LAK on r2SCAN geometries predicts that an O atom (bonded to 2 In and 2 Ga; 3.91 Å from the defect) at an O vacancy holding one H (charge +1; as H on metal; the missing O was bonded to 1 In and 2 Ga; nearest metals Ga at 1.9 Å, Ga at 2.0 Å, In at 2.3 Å, In at 3.3 Å and Ga at 3.5 Å) in amorphous ternary oxide containing indium and gallium in a mole ratio of 1 to 2 (remark: such values missed their lab check; a learned potential made the glass) has a nuclear quadrupole coupling constant C_Q of ¹⁷O of 3.22 MHz.
LAK on r2SCAN geometries gives an O atom (bonded to 3 In; 3.41 Å from the defect) at an O vacancy holding one H (charge +1; as H on metal; the missing O was bonded to 3 In; nearest metals In at 2.1 Å, In at 2.3 Å, In at 2.5 Å, In at 3.1 Å and In at 3.2 Å) in amorphous ternary oxide containing indium and zinc in a mole ratio of 5 to 1 (remark: such values missed their lab check; a learned potential made the glass) a nuclear quadrupole coupling constant C_Q of ¹⁷O of 3.39 MHz.